DFT results

- RuAl in Pm-3m, freestanding (110) thin film (t = 2.95 nm), 14 atomic layers thick, top surface covered by an ordered nitrogen overlayer at 7.9 atoms nm⁻²: PBEsol on rescaled r2SCAN geometries (remark: not checked against measurements) adsorption energy per N atom (against ½ N2, negative if bound, without zero-point energy) -0.31 eV
- Ru in P63/mmc, free-standing 1.07 nm thick (0001) film, 5 atomic layers, with 7.9 N atoms/nm² adsorbed in an ordered layer on the top face: RPBE on rescaled r2SCAN geometries (remark: not checked against measurements) adsorption energy per N atom (against ½ N2, negative if bound, without zero-point energy) -0.34 eV